Task: estimate the PBEsol on HSE06 geometries result for a vacancy of P next to interstitial H in zinc-blende GaP [F-43m] (charge -1, spin 1/2, about Cs symmetry, nucleus: Ga with 4 P at 2.36 to 2.37 Å, 3.96 Å from the atom with the most spin, mean of 2 alike).
Answer: net spin on the atom (in its Voronoi cell) 0.021 electrons

Task: estimate the r2SCAN with a full core hole result for an O atom (neighbours Ga at 1.88 Å (which has 4 O), Zn at 2.06 Å (4 O), Zn at 2.09 Å (4 O), In at 2.17 Å (5 O); 2.38 Å from the defect) at an O vacancy (charge +2; the missing O was bonded to 1 Ga and 3 Zn; nearest metals Zn at 2.2 Å, Ga at 2.3 Å, Zn at 2.5 Å, Zn at 2.6 Å and Ga at 3.1 Å) in amorphous In-Ga-Zn-O (In:Ga:Zn = 1:3:6) (remark: such values missed their lab check; a learned potential made the glass; includes a lasting rearrangement of the glass).
Answer: shift of the onset of the O K-edge absorption (relative to the same atom without the defect) 0.17 eV and shift of the centroid of the O K-edge absorption (relative to the same atom without the defect) -0.32 eV

Task: estimate the RPBE result for a single W adatom on Ag-substituted Ta(110) (Ag in 1/4 of the top layer) (remark: not checked against measurements; the added element's arrangement is assumed).
Answer: hopping diffusion barrier in the easiest direction 1.363 eV

Q: What does HSE give for a Mn dopant on a Ga site (Mn_{Ga}) in AlGaSb2 [P-4m2] (ordered phase of the alloy) (remark: spin-orbit coupling matters here, and is left out; may be too deep; less sure for a partly filled d or f shell; this method missed its lab check)?
A: The transition level above valence band (0/-1) is 0.11 eV and the transition level below conduction band (0/-1) is 0.98 eV.

Task: estimate the r²SCAN result for an α-In2Se3-type monolayer of Al2SeTe2 (Se-Al-Te-Al-Te from the bottom) (the polar form is the one with its fourfold metal below, in a form that is polar, but stacked as AbBaC, on its own relaxed lattice) (remark: not checked against measurements).
Answer: energy relative to the polar form -9.68 meV per 5-atom cell

Task: estimate the r²SCAN result for F_O in a-InGaZnO4 (cooling rate 270 K/ps) (O site with bonds of 1.83 Å to Ga, 2.02 Å to Zn, and 2.14 and 2.21 Å to In before substitution) (remark: a learned potential made the glass; not checked against measurements; one site in one model).
Answer: Fermi level, counted upwards from the conduction band minimum, at which the ion takes two electrons and parts into a neutral O vacancy and a distant ion (charge +1) 0.36 eV

Q: What does rev-vdW-DF2//r2SCAN+rVV10 give for the reaction O-H* + BCl3 → O-BCl2* + HCl (first ligand exchange) on hydroxylated m-HfO2(-111) surface with 2.3 nm⁻² terminal and 2.3 nm⁻² bridging OH (in-plane supercell area of 1.31 nm²) (remark: not checked against measurements; includes a rearrangement of the surface; other bonds change too)?
A: The adsorption energy before reaction (negative if bound) is -2.11 eV.

Q: What does RPBE on r2SCAN geometries give for Hf migration by the vacancy mechanism in Ni2Al3 [P-3m1] (on Al's site, paired with a vacancy of Al) (remark: not checked against measurements; the host rearranges differently round the pair and the lone vacancy; in the lowest pair an atom of Ni has filled the Al vacancy and left its own site empty)?
A: The solute-vacancy binding energy (positive if they attract) is 0.64 eV.

Task: estimate the LAK on r2SCAN geometries result for a Ga atom (bonded to 4 O at 1.85 to 1.88 Å) (the higher in coupling of 2 such) in amorphous In-Ga oxide (In:Ga = 1:5) (defect-free, quenched sample 5) (remark: such values missed their lab check; a learned potential made the glass).
Answer: quadrupole coupling C_Q of ⁷¹Ga 12.6 MHz

Q: What does r²SCAN give for interstitial H near the HfSiO4/Si(001) interface (0.1 Å into the Si from interface 1, the upper (001) face of Si against HfSiO4, bonded to 1 O at charge +1, bonded to 1 Si at charge -1) (remark: one site in one model; includes a wider rearrangement of the stack; its rebonding leaves an atom further out short of a bond; not converged with the cell's size; its depth differs with its charge; the same calculation in HSE06 missed its lab check)?
A: The effective correlation energy U (charge 0) is -1.43 eV.

Task: estimate the r2SCAN with HSE06 band edges result for interstitial Pd in cubic La2O3 [Ia-3] (remark: a further charge may be stable; a lower state may be missing).
Answer: highest stable charge 4 e

Task: estimate the rev-vdW-DF2 result for a bilayer of BiTeCl (Te-Bi-Cl from the bottom) on BiTeCl (Cl-Bi-Te from the bottom) sliding from AcB CaB to AcB AbC stacking (sites lettered from the bottom, anions in capitals) (remark: not checked against measurements; sensitive to the choice of valence shells).
Answer: energy of a shear domain wall (Frenkel-Kontorova model) 0.557 eV/nm, energy of a tensile domain wall (Frenkel-Kontorova model) 0.908 eV/nm and width of a tensile domain wall (Frenkel-Kontorova model) 4.24 nm

Task: estimate the PBEsol ΔSCF on r2SCAN+rVV10 geometries result for an N atom (bonded to 2 C and Zr) of intact adsorbed Zr(NEtMe)4 on pristine Mo(110) (adsorption density 0.65 nm⁻²) (remark: not checked against measurements; the hole is probably overscreened in this small cell; a charge-transfer final state, so the main line may lie higher).
Answer: core-level N 1s binding-energy shift (relative to N bonded to 2 C and Zr in gaseous Zr(NEtMe)4, after adding the adsorbate-free surface's work function) 0.09 eV

Task: estimate the r2SCAN with HSE06 band edges result for an Al interstitial (Al_{i}) in zircon-type ZrSiO4 (remark: a lower state may be missing; the host's gap may be too narrow; the carriers probably lie mostly on the host's atoms).
Answer: transition level above valence band (+1/0) 5.58 eV and transition level below conduction band (+1/0) 0.87 eV

Q: What does GGA-PBEsol give for randomly distributed substitutional Cu on Ir sites in Ir (iridium) [Fm-3m] (defect-to-lattice-site ratio 5.8:100)?
A: The typical distance from Cu to the nearest Cu is 3.42 Å, the typical distance from Cu to the nearest Ir is 2.69 Å and the typical distance from Ir to the nearest Ir is 2.69 Å.

Task: estimate the HISS result for interstitial O near the interface of SiO2 on 4H-SiC(11-20) (0.8 Å into the amorphous SiO2 from interface 1, bonded to 2 Si at charge 0, bonded to 2 Si at charge -2) (remark: one site in one model; a metastable level in HSE06; includes a wider rearrangement of the stack; its rebonding leaves an atom further out short of a bond; the defect moves or rebonds away from this site; not converged with the cell's size; its depth differs with its charge; the same calculation in HSE06 missed its lab check).
Answer: transition level above valence band of 4H-SiC (-1/-2) 2.57 eV

Task: estimate the rev-vdW-DF2 result for Ta at the coincidence interface of Ru(0001) with two sheets of graphene (one solute atom per 0.82 nm², matched at 13:16 surface cells, rotated by 13.9°, graphene strained by -1% and -1%) (remark: not checked against measurements; an idealized interface, with no sites tried inside the graphene).
Answer: segregation energy from a substitutional site in bulk Ru (negative if bound) (most stable site) -0.54 eV

Task: estimate the ωB97X-D3(BJ) result for the reaction of Nb(NH2)3F2 with NH3 to form Nb(NH2)4F and HF in the gas phase.
Answer: Nb-F distance (reacting bond in the first reactant) 1.90 Å, Nb-F Mayer bond order (reacting bond in the first reactant) 0.94, Hirshfeld charge on the Nb in the first reactant 0.96 e, H-N distance (reacting bond in the second reactant) 1.01 Å and H-N Mayer bond order (reacting bond in the second reactant) 1.00

Q: What does DLPNO-CCSD(T)/CBS//B3LYP-D4 plus ωB97M-V/SMD solvation give for the aqueous oxidation of the Si-Si bond of SiH(NH2)2-SiH3 (a cluster model of silicon-rich nitride) by HO2⁻ (3 additional explicit water molecules, 1 M etchant, stepwise oxidation) (remark: this method missed its lab check; probably overstates the barrier, as another protonated group would leave first)?
A: The Gibbs energy barrier at 25 °C (largest rise from the reactants or any minimum reached first, even off the path) is 31.3 kJ/mol and the log10 of the Eyring rate per bond in s⁻¹ (25 °C, 1 mol/L of etchant) is 7.3.

Q: What does r²SCAN give for the Hf-Mg pair (Hf_{Si}–Mg_{Si}) in beta-trisilicon tetranitride (μ_tot(q = -1) = 1 μB, μ_tot(q = -2) = 0 μB) (remark: from an extrapolated curve; such barriers missed their lab check, and real ones can be far lower)?
A: The classical capture barrier from the configuration-coordinate curves (hole capture at charge -2) is 0.10 eV and the Marcus capture barrier (hole capture at charge -2) is 0.05 eV.

Q: What does RPBE give for B substituting for Si at the coincidence interface of tetragonal MoSi2(110) with N-terminated WC-type TaN(0001) (one solute atom per 0.71 nm², matched at 4:9 surface cells, rotated by 0.1°, TaN strained by 2.8% and 2.5%) (remark: the same calculation in r2SCAN missed its lab check; an idealized interface, with no sites tried inside the TaN; the fracture surfaces are metastable)?
A: The Rice-Wang change in the work of separation per solute atom (negative if embrittling) (solute on the TaN fracture surface) is -0.13 eV.

Task: estimate the LAK ΔSCF on r2SCAN geometries result for an O atom (neighbours Zn at 1.94 Å (which has 4 O), Zn at 2.02 Å (4 O), Zn at 2.13 Å (3 O), In at 2.15 Å (5 O); 2.59 Å from the defect) at an O vacancy (charge 0; the missing O was bonded to 1 In and 3 Zn; nearest metals Zn at 1.5 Å, Zn at 1.6 Å, Zn at 1.6 Å, In at 2.4 Å and Zn at 3.6 Å) in amorphous In-Ga-Zn-O (In:Ga:Zn = 1:1:4) (remark: not checked against measurements; a learned potential made the glass).
Answer: core-level O 1s binding-energy shift (relative to its element's mean in the defect-free film) -0.01 eV

Task: estimate the HSE06 on r2SCAN geometries result for cubic SrTiO3 (Pm-3m) with F/(F+O) = 2.08% (1.0×10²¹ cm⁻³) (periodically repeated neutral dopants, lattice constants fixed at the undoped r2SCAN values, no SOC) (remark: this method missed its lab check; forms that distort the whole host were lower).
Answer: optical effective mass (undoped host with as many electrons in rigid bands) 0.692 m_e and unscreened plasma energy (undoped host with as many electrons in rigid bands) 1.45 eV

Q: What does rev-vdW-DF2 give for the band of the Hf-N stretch of NH bonded to Hf and Si (one mode per cell) at the reacting site after the step N-H* + HfCl4 → N-HfCl3* + HCl on Si(100)-(2×1), with one NH2 and one H on each dimer, and every NH2 on the same side of the row (1.2 nm² cell) (remark: the product may have lower forms)?
A: The harmonic wavenumber is 576 cm-1.